Calculated properties

According to r2SCAN shifted to the HSE06 gap, tetragonal MoAlInO6 (space group P42nm, #102) has a refractive index perpendicular to the c axis at 589 nm of 2.48 and a refractive index n_c at 589 nm of 2.45.
According to r2SCAN+rVV10 shifted to the HSE06 gap, monoclinic Sr3Ba2As4 (space group P21/c, #14) has an index of refraction at 589 nm approximately perpendicular to the bc-plane of 3.17, a refractive index at 589 nm at 7° to the c axis of 3.31 and a refractive index for 589 nm light polarised parallel to the b-axis of 3.41.
According to r2SCAN+rVV10 shifted to the HSE06 gap, K2AmCl8 (space group C2/m) has a refractive index for 589 nm light polarised parallel to the b-axis of 1.84, an index of refraction at 589 nm along a principal axis tilted 9° from a of 1.83 and an index of refraction at 589 nm almost perpendicular to the ab-plane of 2.18.
According to r2SCAN+rVV10 shifted to the HSE06 gap, rhombohedral PbNa2Cl6 (space group R-3, #148) has a refractive index perpendicular to the c axis at 589 nm of 1.94 and a refractive index n_c at 589 nm of 1.96.
According to r2SCAN+rVV10 shifted to the HSE06 gap, orthorhombic C7H5F2NO2 (space group P212121, #19) has a refractive index n_a at 589 nm of 1.78, a refractive index for 589 nm light polarised parallel to the b-axis of 1.75 and a refractive index n_c at 589 nm of 1.80.
According to r2SCAN shifted to the HSE06 gap, rhombohedral OsLi4H6 (space group R-3c, #167) has a refractive index perpendicular to the c axis at 589 nm of 2.03 and a refractive index n_c at 589 nm of 2.05.
According to r2SCAN+rVV10 shifted to the HSE06 gap, rhombohedral Ca2Mg(NO3)6·12H2O (space group R-3, #148) has a refractive index perpendicular to the c axis at 589 nm of 1.57 and a refractive index n_c at 589 nm of 1.55.
According to r2SCAN shifted to the HSE06 gap, monoclinic CsIrS2O8 (space group C2/m, #12) has an index of refraction at 589 nm along a principal axis tilted 39° from a of 1.72, a refractive index at 589 nm at 31° to the c axis of 1.74 and a refractive index for 589 nm light polarised parallel to the b-axis of 1.75.